[DFT (r2SCAN)] low-density amorphous InGaZnO4 (4.75 g/cm³), 8 O atoms (those within 4 Å of the defect) at an O vacancy (charge 0; the missing O was bonded to 1 In and 1 Ga; nearest metals In at 1.6 Å, Ga at 1.6 Å, In at 3.2 Å, Zn at 3.6 Å and Ga at 3.8 Å) (remark: not checked against measurements; a learned potential made the glass): mean initial-state O 1s binding-energy shift (relative to the same atoms without the defect) = 0.00 eV
[DFT (r2SCAN)] amorphous gallium-zinc oxide (5:1 Ga:Zn), 14 O atoms (those within 4 Å of the defect) at an O vacancy holding one H (charge +1; as H on metal; the missing O was bonded to 3 Ga; nearest metals Ga at 1.7 Å, Ga at 1.8 Å, Ga at 2.2 Å, Ga at 3.5 Å and Ga at 3.5 Å) (remark: not checked against measurements; a learned potential made the glass; without the cell's charged background, about 0.2 eV higher per unit of positive charge): mean initial-state O 1s binding-energy shift (relative to the same atoms without the defect) = 0.15 eV
[DFT (r2SCAN)] amorphous InGaZnO_x (In/Ga/Zn molar ratio 1/3/2), 16 O atoms (those within 4 Å of the defect) at an O vacancy holding two H (charge 0; as two H on metals; the missing O was bonded to 1 Ga and 3 Zn; nearest metals Ga at 1.8 Å, Zn at 2.0 Å, Zn at 2.2 Å, Zn at 2.2 Å and Ga at 3.0 Å) (remark: not checked against measurements; a learned potential made the glass): mean initial-state O 1s binding-energy shift (relative to the same atoms without the defect) = 0.17 eV
[DFT (r2SCAN)] amorphous In-Ga-Zn oxide (In:Ga:Zn = 3:1:2), 12 O atoms (those within 4 Å of the defect) at an O vacancy holding one H (charge +1; as H on metal; the missing O was bonded to 3 In; nearest metals In at 2.0 Å, In at 2.0 Å, In at 2.2 Å, Ga at 3.5 Å and Zn at 3.7 Å) (remark: not checked against measurements; a learned potential made the glass; without the cell's charged background, about 0.2 eV higher per unit of positive charge): mean initial-state O 1s binding-energy shift (relative to the same atoms without the defect) = 0.22 eV
[DFT (r2SCAN)] amorphous InGaZnO_x (In/Ga/Zn molar ratio 1/3/6), 11 non-hydroxyl O atoms (those within 4 Å of the defect) at interstitial H (charge +1; as a hydroxyl; nearest metals Zn at 2.4 Å, Ga at 2.4 Å, Ga at 2.5 Å, Ga at 2.5 Å and Zn at 2.6 Å) (remark: not checked against measurements; a learned potential made the glass; includes a lasting rearrangement of the glass; without the cell's charged background, about 0.2 eV higher per unit of positive charge): mean initial-state O 1s binding-energy shift (relative to the same atoms without the defect) = 0.03 eV
[PBEsol on r²SCAN geometries] W(001)/o-Hf0.5Zr0.5O2/W(001) heterostructure with excess O at an areal density of 6.0 nm⁻², model's 7 O atoms bonded to two Hf and one W in the orthorhombic Hf0.5Zr0.5O2 in a stack (remark: atoms' shifts narrowly missed their lab check; one small model of the interface; the stack has a lower, rebuilt form; the shift's zero is unsure by a few tenths of an eV): mean initial-state O 1s binding-energy shift (relative to the mean line 3 to 5.5 Å from the metal in the orthorhombic Hf0.5Zr0.5O2) = -0.05 eV, lowest initial-state O 1s binding-energy shift (relative to the mean line 3 to 5.5 Å from the metal in the orthorhombic Hf0.5Zr0.5O2) = -0.19 eV, highest initial-state O 1s binding-energy shift (relative to the mean line 3 to 5.5 Å from the metal in the orthorhombic Hf0.5Zr0.5O2) = 0.04 eV
[PBEsol on HSE06 geometries] film of HfO2 on nitrided-SiO2/Si(001), model's 3 O atoms bonded to one Hf and one Si in the amorphous SiO2 on the channel's upper face in a stack (remark: atoms' shifts narrowly missed their lab check; one small model of the interface): mean initial-state O 1s binding-energy shift (relative to the mean line inside the amorphous SiO2 on the channel's upper face) = -0.62 eV, lowest initial-state O 1s binding-energy shift (relative to the mean line inside the amorphous SiO2 on the channel's upper face) = -0.79 eV, highest initial-state O 1s binding-energy shift (relative to the mean line inside the amorphous SiO2 on the channel's upper face) = -0.45 eV
[DFT (r2SCAN)] amorphous In-Ga-Zn oxide (In:Ga:Zn = 10:1:1), 13 O atoms (those within 4 Å of the defect) at interstitial H (charge -1; as H on metal; nearest metals In at 1.8 Å, In at 2.1 Å, In at 2.9 Å, In at 2.9 Å and In at 3.2 Å) (remark: not checked against measurements; a learned potential made the glass; usually not the lowest form at this charge; without the cell's charged background, about 0.2 eV higher per unit of positive charge): mean initial-state O 1s binding-energy shift (relative to the same atoms without the defect) = 0.09 eV
[DFT (r2SCAN)] amorphous InGaZnO_x (In/Ga/Zn molar ratio 3/2/1), 13 O atoms (those within 4 Å of the defect) at an O vacancy holding one H (charge +1; as H on metal; the missing O was bonded to 2 In and 1 Zn; nearest metals In at 1.9 Å, Zn at 2.3 Å, In at 2.6 Å, Ga at 2.9 Å and Ga at 3.3 Å) (remark: not checked against measurements; a learned potential made the glass; includes a lasting rearrangement of the glass; without the cell's charged background, about 0.2 eV higher per unit of positive charge): mean initial-state O 1s binding-energy shift (relative to the same atoms without the defect) = 0.35 eV
[DFT (r2SCAN)] amorphous In-Zn oxide (In:Zn = 5:1), 10 non-hydroxyl O atoms (those within 4 Å of the defect) at interstitial H (charge -1; as a hydroxyl; nearest metals Zn at 2.5 Å, In at 2.6 Å, In at 2.8 Å, In at 2.9 Å and In at 2.9 Å) (remark: not checked against measurements; a learned potential made the glass; it may ionize in a larger cell; metals trap two of the electrons, and in HSE06 such forms are almost never as stable as charge +1; includes a lasting rearrangement of the glass; without the cell's charged background, about 0.2 eV higher per unit of positive charge): mean initial-state O 1s binding-energy shift (relative to the same atoms without the defect) = -0.13 eV
[DFT (r2SCAN)] amorphous indium-gallium oxide (1:5 In:Ga), 11 O atoms (those within 4 Å of the defect) at an O vacancy (charge 0; the missing O was bonded to 3 Ga; nearest metals Ga at 1.5 Å, Ga at 1.6 Å, Ga at 2.2 Å, Ga at 3.5 Å and Ga at 3.9 Å) (remark: not checked against measurements; a learned potential made the glass): mean initial-state O 1s binding-energy shift (relative to the same atoms without the defect) = 0.02 eV
[DFT (r2SCAN)] amorphous InGaZnO_x (In/Ga/Zn molar ratio 1/2/1), 17 O atoms (those within 4 Å of the defect) at an O vacancy holding one H (charge -1; as H on metal; the missing O was bonded to 2 In and 1 Ga; nearest metals Ga at 1.6 Å, In at 1.9 Å, In at 2.3 Å, In at 3.2 Å and Zn at 3.3 Å) (remark: not checked against measurements; a learned potential made the glass; metals trap two of the electrons, and in HSE06 such forms are almost never as stable as charge +1; without the cell's charged background, about 0.2 eV higher per unit of positive charge): mean initial-state O 1s binding-energy shift (relative to the same atoms without the defect) = -0.01 eV
[DFT (r2SCAN)] amorphous InGaZnO_x (In/Ga/Zn molar ratio 5/1/3), 20 O atoms (those within 4 Å of the defect) at an O vacancy holding two H (charge 0; as two H on metals; the missing O was bonded to 3 In and 1 Zn; nearest metals In at 2.0 Å, In at 2.5 Å, Zn at 2.5 Å, In at 2.7 Å and In at 2.8 Å) (remark: not checked against measurements; a learned potential made the glass; includes a lasting rearrangement of the glass): mean initial-state O 1s binding-energy shift (relative to the same atoms without the defect) = 0.19 eV
[DFT (r2SCAN)] amorphous InGaZnO_x (In/Ga/Zn molar ratio 1/1/2), 12 O atoms (those within 4 Å of the defect) at an O vacancy holding one H (charge -1; as H on metal; the missing O was bonded to 1 In, 1 Ga and 2 Zn; nearest metals Zn at 2.0 Å, Ga at 2.0 Å, In at 2.1 Å, Zn at 2.3 Å and Zn at 3.4 Å) (remark: not checked against measurements; a learned potential made the glass; it may ionize in a larger cell; metals trap two of the electrons, and in HSE06 such forms are almost never as stable as charge +1; without the cell's charged background, about 0.2 eV higher per unit of positive charge): mean initial-state O 1s binding-energy shift (relative to the same atoms without the defect) = -0.03 eV
[DFT (r2SCAN)] amorphous gallium-zinc oxide (1:1 Ga:Zn), 10 non-hydroxyl O atoms (those within 4 Å of the defect) at interstitial H (charge +1; as a hydroxyl; nearest metals Ga at 2.4 Å, Ga at 2.5 Å, Ga at 2.5 Å, Zn at 2.6 Å and Zn at 2.7 Å) (remark: not checked against measurements; a learned potential made the glass; without the cell's charged background, about 0.2 eV higher per unit of positive charge): mean initial-state O 1s binding-energy shift (relative to the same atoms without the defect) = 0.25 eV
[PBEsol on HSE06 geometries] amorphous Al2O3 film on amorphous InGaZnO4, model's 50 O atoms bonded to three Al in the amorphous Al2O3 in a stack (remark: atoms' shifts narrowly missed their lab check; one small model of the interface; the band offset between the layers probably has the wrong sign): mean initial-state O 1s binding-energy shift (relative to the mean line inside the amorphous InGaZnO4) = -0.80 eV, lowest initial-state O 1s binding-energy shift (relative to the mean line inside the amorphous InGaZnO4) = -1.84 eV, highest initial-state O 1s binding-energy shift (relative to the mean line inside the amorphous InGaZnO4) = -0.04 eV
[DFT (r2SCAN)] amorphous indium-zinc oxide (1:3 In:Zn), 11 non-hydroxyl O atoms (those within 4 Å of the defect) at interstitial H (charge -1; as a hydroxyl; nearest metals Zn at 2.2 Å, Zn at 2.4 Å, Zn at 2.4 Å, In at 2.6 Å and Zn at 2.7 Å) (remark: not checked against measurements; a learned potential made the glass; it may ionize in a larger cell; metals trap two of the electrons, and in HSE06 such forms are almost never as stable as charge +1; includes a lasting rearrangement of the glass; without the cell's charged background, about 0.2 eV higher per unit of positive charge): mean initial-state O 1s binding-energy shift (relative to the same atoms without the defect) = 0.00 eV
[DFT (r2SCAN)] amorphous InGaZnO_x (In/Ga/Zn molar ratio 2/1/1), 10 non-hydroxyl O atoms (those within 4 Å of the defect) at interstitial H (charge -1; as a hydroxyl; nearest metals Ga at 2.4 Å, In at 2.7 Å, In at 2.7 Å, In at 2.8 Å and In at 2.8 Å) (remark: not checked against measurements; a learned potential made the glass; metals trap two of the electrons, and in HSE06 such forms are almost never as stable as charge +1; without the cell's charged background, about 0.2 eV higher per unit of positive charge): mean initial-state O 1s binding-energy shift (relative to the same atoms without the defect) = -0.26 eV
[DFT (r2SCAN)] amorphous InGaZnO_x (In/Ga/Zn molar ratio 2/1/2), 13 O atoms (those within 4 Å of the defect) at an O vacancy (charge 0; the missing O was bonded to 2 In and 2 Zn; nearest metals Zn at 1.6 Å, Zn at 1.7 Å, In at 1.9 Å, In at 2.6 Å and Ga at 3.4 Å) (remark: not checked against measurements; a learned potential made the glass): mean initial-state O 1s binding-energy shift (relative to the same atoms without the defect) = -0.07 eV
[PBEsol on HSE06 geometries] SiO2 on (001)-oriented Si, model's 85 O atoms bonded to two Si in the amorphous SiO2 in a stack (remark: atoms' shifts narrowly missed their lab check; one small model of the interface): mean initial-state O 1s binding-energy shift (relative to the mean line inside the amorphous SiO2) = 0.04 eV, lowest initial-state O 1s binding-energy shift (relative to the mean line inside the amorphous SiO2) = -0.18 eV, highest initial-state O 1s binding-energy shift (relative to the mean line inside the amorphous SiO2) = 0.39 eV
[DFT (r2SCAN)] amorphous In-Zn oxide (In:Zn = 1:1), 12 O atoms (those within 4 Å of the defect) at interstitial H (charge -1; as H on metal; nearest metals In at 1.8 Å, Zn at 2.3 Å, Zn at 2.6 Å, Zn at 2.7 Å and In at 3.2 Å) (remark: not checked against measurements; a learned potential made the glass; usually not the lowest form at this charge; without the cell's charged background, about 0.2 eV higher per unit of positive charge): mean initial-state O 1s binding-energy shift (relative to the same atoms without the defect) = -0.12 eV
[DFT (r2SCAN)] In2O3 (amorphous), 13 O atoms (those within 4 Å of the defect) at an O vacancy holding one H (charge +1; as H on metal; the missing O was bonded to 4 In; nearest metals In at 2.0 Å, In at 2.5 Å, In at 2.6 Å, In at 3.0 Å and In at 3.7 Å) (remark: not checked against measurements; a learned potential made the glass; without the cell's charged background, about 0.2 eV higher per unit of positive charge): mean initial-state O 1s binding-energy shift (relative to the same atoms without the defect) = 0.07 eV
[PBEsol on HSE06 geometries] amorphous HfO2 film on amorphous InGaZn4O7, model's 7 O atoms bonded to three Zn and one Ga in the amorphous InGaZn4O7 in a stack (remark: atoms' shifts narrowly missed their lab check; one small model of the interface): mean initial-state O 1s binding-energy shift (relative to the mean line inside the amorphous InGaZn4O7) = 0.12 eV, lowest initial-state O 1s binding-energy shift (relative to the mean line inside the amorphous InGaZn4O7) = -0.26 eV, highest initial-state O 1s binding-energy shift (relative to the mean line inside the amorphous InGaZn4O7) = 0.30 eV
[DFT (r2SCAN)] amorphous gallium-zinc oxide (1:5 Ga:Zn), 19 non-hydroxyl O atoms (those within 4 Å of the defect) at an O vacancy holding two H (charge +2; as one H on metal and a hydroxyl; the missing O was bonded to 4 Zn; nearest metals Zn at 2.1 Å, Zn at 2.2 Å, Zn at 2.3 Å, Zn at 2.8 Å and Zn at 3.7 Å) (remark: not checked against measurements; a learned potential made the glass; without the cell's charged background, about 0.2 eV higher per unit of positive charge): mean initial-state O 1s binding-energy shift (relative to the same atoms without the defect) = 0.19 eV
[DFT (r2SCAN)] amorphous In-Ga-Zn oxide (In:Ga:Zn = 2:2:1), 12 non-hydroxyl O atoms (those within 4 Å of the defect) at interstitial H (charge -1; as a hydroxyl; nearest metals Zn at 2.5 Å, Ga at 2.5 Å, In at 2.7 Å, Ga at 2.8 Å and Ga at 2.8 Å) (remark: not checked against measurements; a learned potential made the glass; metals trap two of the electrons, and in HSE06 such forms are almost never as stable as charge +1; without the cell's charged background, about 0.2 eV higher per unit of positive charge): mean initial-state O 1s binding-energy shift (relative to the same atoms without the defect) = -0.10 eV
[DFT (r2SCAN)] amorphous indium-gallium oxide (1:1 In:Ga), 19 O atoms (those within 4 Å of the defect) at an O vacancy holding one H (charge -1; as H on metal; the missing O was bonded to 3 In and 1 Ga; nearest metals Ga at 1.7 Å, In at 1.8 Å, In at 2.5 Å, Ga at 3.6 Å and Ga at 3.7 Å) (remark: not checked against measurements; a learned potential made the glass; metals trap two of the electrons, and in HSE06 such forms are almost never as stable as charge +1; without the cell's charged background, about 0.2 eV higher per unit of positive charge): mean initial-state O 1s binding-energy shift (relative to the same atoms without the defect) = -0.04 eV
[DFT (r2SCAN)] amorphous InGaZnO_x (In/Ga/Zn molar ratio 1/1/4), 10 non-hydroxyl O atoms (those within 4 Å of the defect) at interstitial H (charge -1; as a hydroxyl; nearest metals In at 2.5 Å, Zn at 2.7 Å, Zn at 2.7 Å, Zn at 2.7 Å and Zn at 2.7 Å) (remark: not checked against measurements; a learned potential made the glass; metals trap two of the electrons, and in HSE06 such forms are almost never as stable as charge +1; includes a lasting rearrangement of the glass; without the cell's charged background, about 0.2 eV higher per unit of positive charge): mean initial-state O 1s binding-energy shift (relative to the same atoms without the defect) = -0.21 eV
[PBEsol on HSE06 geometries] Al2O3 on InAs(001) (In-term.), model's 3 O atoms bonded to one Al and one In in the amorphous Al2O3 in a stack (remark: atoms' shifts narrowly missed their lab check; one small model of the interface): mean initial-state O 1s binding-energy shift (relative to the mean line inside the amorphous Al2O3) = -0.85 eV, lowest initial-state O 1s binding-energy shift (relative to the mean line inside the amorphous Al2O3) = -0.94 eV, highest initial-state O 1s binding-energy shift (relative to the mean line inside the amorphous Al2O3) = -0.79 eV
[DFT (r2SCAN)] amorphous In-Ga-Zn oxide (In:Ga:Zn = 3:1:1), 11 O atoms (those within 4 Å of the defect) at an O vacancy (charge +2; the missing O was bonded to 4 In; nearest metals In at 2.4 Å, Ga at 2.4 Å, In at 2.6 Å, In at 2.7 Å and In at 2.7 Å) (remark: not checked against measurements; a learned potential made the glass; the structure isn't a minimum in HSE06; without the cell's charged background, about 0.2 eV higher per unit of positive charge): mean initial-state O 1s binding-energy shift (relative to the same atoms without the defect) = 0.34 eV
[PBEsol on r²SCAN geometries] amorphous HfO2 between Ru(0001) electrodes, model's 5 O atoms bonded to three Hf and one Ru in the amorphous HfO2 in a stack (remark: atoms' shifts narrowly missed their lab check; one small model of the interface; the stack has a lower, rebuilt form; the shift's zero is unsure by a few tenths of an eV): mean initial-state O 1s binding-energy shift (relative to the mean line 3 to 5.5 Å from the metal in the amorphous HfO2) = 0.61 eV, lowest initial-state O 1s binding-energy shift (relative to the mean line 3 to 5.5 Å from the metal in the amorphous HfO2) = 0.24 eV, highest initial-state O 1s binding-energy shift (relative to the mean line 3 to 5.5 Å from the metal in the amorphous HfO2) = 0.98 eV
[PBEsol on r²SCAN geometries] amorphous HfO2 between TaN(001) electrodes with 4.8 more O per nm², model's 39 O atoms bonded to four Hf in the amorphous HfO2 in a stack (remark: atoms' shifts narrowly missed their lab check; one small model of the interface; the stack has a lower, rebuilt form; the shift's zero is unsure by a few tenths of an eV): mean initial-state O 1s binding-energy shift (relative to the mean line 3 to 5.5 Å from the metal in the amorphous HfO2) = 0.27 eV, lowest initial-state O 1s binding-energy shift (relative to the mean line 3 to 5.5 Å from the metal in the amorphous HfO2) = -0.31 eV, highest initial-state O 1s binding-energy shift (relative to the mean line 3 to 5.5 Å from the metal in the amorphous HfO2) = 0.72 eV
[DFT (r2SCAN)] amorphous InGaZnO_x (In/Ga/Zn molar ratio 2/1/3), 13 O atoms (those within 4 Å of the defect) at an O vacancy (charge 0; the missing O was bonded to 1 In, 1 Ga and 2 Zn; nearest metals Zn at 1.7 Å, In at 1.7 Å, Ga at 2.0 Å, Zn at 2.4 Å and Zn at 3.5 Å) (remark: not checked against measurements; a learned potential made the glass; it may ionize in a larger cell; includes a lasting rearrangement of the glass): mean initial-state O 1s binding-energy shift (relative to the same atoms without the defect) = -0.08 eV